Computed values

Compound & Case & Functional & Result \\
\hline
gaseous PtO(OH) & name: hydroxooxoplatinum & ωB97X-D3(BJ) & shortest central atom–ligand distance d(Pt–O) 1.705 angstrom; largest Pt–O separation between centre and ligand 1.847 angstrom; O–Pt–O angle 160 degrees \\
gaseous Pt(mmp)2 & mmp: 1-methoxy-2-methyl-2-propoxo & PBE0-D3(BJ) & shortest center-to-ligand Pt-O distance 1.997 angstrom; longest Pt-O bond length, centre to ligand 2.017 angstrom; intrinsic atomic orbital partial charge on the central platinum 0.77 e; QTAIM charge on the central Pt 0.90 e \\